Simulation summary

crystal; symmetry; case; theory; remark; result
Hg3CdZn2S3Te3; Cm, no. 8; -; Stillinger-Weber (force field); -; "aggregate shear-wave velocity VS 1.891 km s⁻¹; elastic Debye temperature θD 209.4 K"
full-Heusler Pd2LiGe; -; neutral Li-on-Pd antisite (Li_Pd), supercell size: 32 atoms, reference: pure elements; DFT (PBEsol); -; ΔEf 0.1 eV
InGaBi2; P-4m2; -; DFT (PBEsol); -; average volume per atom 27 Å3/atom
(11-20)-oriented CuPt-type In0.5Ga0.5P surface; -; 8.1 Å thick layer; DFT (PBEsol); doubtful: it includes the strain energy of another functional's geometry; E_surf 0.7 J/m2